Simulation summary

metal-insulator-metal stack (amorphous SiO2, Mo(110) electrodes, O excess of 1.8 atoms/nm²), Si atom (bonded to 3 O at 1.65 to 1.71 Å and 1 C at 1.84 Å; bonded to the added C; 3.0 Å into the amorphous SiO2 from the electrode's outer plane) at C on O's site (1.4 Å outside the electrode's outer plane) in a stack | LAK ΔSCF on r²SCAN geometries (remark: atoms' shifts narrowly missed their lab check; one small model of the interface; the stack has a lower, rebuilt form; the oxide's binding energies are probably too high) | Si 2p BE (vs. E_F, calibrated to one measured line): 102.13 eV